First-principles data

Crystal, Symmetry, Case, Method, Remark, Result
Al3 Ni2 Pt1, Pmmm, "Ga atom occupying an Al lattice site (next to 6 Al, 6 Ni and 2 Pt), 1 out of 12", GGA-PBEsol, -, density of states within about 0.4 eV of the Fermi level 0.417 states/eV per atom
Ti2TaVO8, Imm2, -, LDA+U, -, density of states within about 0.4 eV of the Fermi level 0.236 states/eV per atom; spin polarisation near the Fermi level 86.14 %; largest spin moment on one atom 1.711 μB
La1 Pt8 Sr3, Cm, "neutral Sr-site vacancy (next to 3 La, 12 Pt and 1 Sr), cell size N_atoms = 36", GGA-PBEsol, -, density of states within about 0.4 eV of the Fermi level 0.583 states/eV per atom
Ba1 Cd4 Pt2, P42/mnm, -, GGA-PBEsol, -, density of states within about 0.4 eV of the Fermi level 0.345 states/eV per atom
MoIr6Rh, P-6m2, "neutral Ir vacancy (site 2 of 2), 24-atom cell", r2SCAN+D3(BJ)-ATM, -, density of states within about 0.4 eV of the Fermi level 0.927 states/eV per atom
Co12 Mo1 Nb2 Ta1, I4mm, "neutral Mo on the Co site (site 3 of 4), cell size N_atoms = 32", DFT-LDA, -, density of states within about 0.4 eV of the Fermi level 1.021 states/eV per atom
Ba3 Hf2 O9 Sc1, P-3m1, "Sn atom occupying a Hf lattice site, 1 out of 4", r2SCAN+SOC, -, density of states within about 0.4 eV of the Fermi level 0.624 states/eV per atom
Fe1 Ga1 Mn6 N2, Fm-3m, "O atom occupying a N lattice site, 1 out of 8", r2SCAN meta-GGA, -, density of states within about 0.4 eV of the Fermi level 0.503 states/eV per atom; spin polarisation near the Fermi level -38.86 %; net spin moment of the cell 90.53 μB; largest spin moment on one atom 3.177 μB
2H-NbS2, -, "Se atom occupying a S lattice site, 1 out of 16", r2SCAN meta-GGA, "doubtful: the cells may differ in a second way, such as a distortion that only some of them made, so their differences needn't come from the stated change", density of states within about 0.4 eV of the Fermi level 0.615 states/eV per atom
Au4 Cu1, I4/mmm, "neutral Au on the Cu site, cell size N_atoms = 25", HSE06 hybrid DFT, doubtful, density of states within about 0.4 eV of the Fermi level 0.211 states/eV per atom
Co1 Sc3 Zn2, P4/mmm, "neutral Sc-site vacancy (next to 4 Co, 6 Sc and 4 Zn), cell size N_atoms = 24", HSE06 hybrid DFT, -, density of states within about 0.4 eV of the Fermi level 0.499 states/eV per atom; spin polarisation near the Fermi level 12.31 %; largest spin moment on one atom 1.614 μB
CsCl-type PuSe, -, "neutral Pu-site vacancy, cell size N_atoms = 32", r2SCAN meta-GGA, -, density of states within about 0.4 eV of the Fermi level 0.869 states/eV per atom; spin polarisation near the Fermi level 99.28 %; net spin moment of the cell 88 μB; largest spin moment on one atom 5.349 μB
C8 Si5 Ta3, Pm, "In atom occupying a Si lattice site (site 3 of 5), 1 out of 10", BEEF-vdW, -, density of states within about 0.4 eV of the Fermi level 0.342 states/eV per atom
S1 Se7 Ta4, Pm, -, r2SCAN+D3(BJ), "doubtful: the cells may differ in a second way, such as a distortion that only some of them made, so their differences needn't come from the stated change", density of states within about 0.4 eV of the Fermi level 0.509 states/eV per atom; energy of mixing from TaSe2 and TaS2 in the R3m structure 0.397 meV/atom
Ga1 Mn2 Zn5, Pbam, "In atom occupying a Ga lattice site, 1 out of 4", HSE06 hybrid DFT, -, density of states within about 0.4 eV of the Fermi level 0.305 states/eV per atom; spin polarisation near the Fermi level -34.74 %; net spin moment of the cell 26.84 μB; largest spin moment on one atom 3.834 μB
HfNb2VN4, P3m1, "neutral Nb vacancy (site 1 of 2), 32-atom cell", HSE06 hybrid DFT, -, density of states within about 0.4 eV of the Fermi level 0.243 states/eV per atom
Au3 Nb1 Zr4, P4/mmm, "Sc atom occupying a Nb lattice site, 1 out of 4", r2SCAN meta-GGA, -, density of states within about 0.4 eV of the Fermi level 1.120 states/eV per atom
Co4 Mg6 Sc3 Y1, Cm, -, r2SCAN meta-GGA, -, density of states within about 0.4 eV of the Fermi level 0.721 states/eV per atom; energy of mixing from Mg3Y2Co2 and Mg3Sc2Co2 in the Cmmm structure 11.67 meV/atom
Pt4 S5 Te3, Pm, -, HSE06+D3(BJ), -, density of states within about 0.4 eV of the Fermi level 0.137 states/eV per atom
rock-salt ScS, Fm-3m, -, DFT-LDA, -, density of states within about 0.4 eV of the Fermi level 0.486 states/eV per atom
LaFeAl11, P-1, -, WC, -, density of states within about 0.4 eV of the Fermi level 0.464 states/eV per atom
Ba1 Mn1 P2 Rh1, I-4m2, -, GGA-PBEsol, -, density of states within about 0.4 eV of the Fermi level 0.580 states/eV per atom
Al4 S3 Te1, Pm-3m, -, GGA-PBEsol, -, density of states within about 0.4 eV of the Fermi level 0.350 states/eV per atom; highest zone-centre vibration of the computed cell 349.8 cm⁻¹
Hf3 N1, P6322, "Mo atom occupying a Hf lattice site, 1 out of 18", r2SCAN meta-GGA, -, density of states within about 0.4 eV of the Fermi level 0.516 states/eV per atom
Ir3 La2 Si4 Ti1, P-4m2, -, SOGGA, -, density of states within about 0.4 eV of the Fermi level 0.657 states/eV per atom
Ag2 Pd1 Sn1, P-6m2, "Li atom occupying a Pd lattice site, 1 out of 9", r2SCAN meta-GGA, doubtful, density of states within about 0.4 eV of the Fermi level 0.425 states/eV per atom
Cu3 Ti5, P4/mmm, "neutral Cu-site vacancy (site 1 of 2), cell size N_atoms = 32", DFT-LDA, -, density of states within about 0.4 eV of the Fermi level 1.005 states/eV per atom
Mg3CdB8, P6/mmm, -, OFR2, -, density of states within about 0.4 eV of the Fermi level 0.212 states/eV per atom; energy of mixing from MgB2 and CdB2 in the P6/mmm structure 11.71 meV/atom
Ba3 Nb1 O9 Sc2, P-3m1, "neutral Ba-site vacancy (site 2 of 2), cell size N_atoms = 30", HSE06 hybrid DFT, -, density of states within about 0.4 eV of the Fermi level 0.522 states/eV per atom
La2BiTe, R-3m, "P substituting for Te, 1 in 7", GGA-PBEsol, -, density of states within about 0.4 eV of the Fermi level 0.456 states/eV per atom
P3 S4 Sc8, C2/m, "neutral S-site vacancy (site 2 of 3), cell size N_atoms = 30", DFT-LDA, -, density of states within about 0.4 eV of the Fermi level 0.500 states/eV per atom
S4 Sn1 Ta1, P21/m, -, MVS, -, density of states within about 0.4 eV of the Fermi level 0.249 states/eV per atom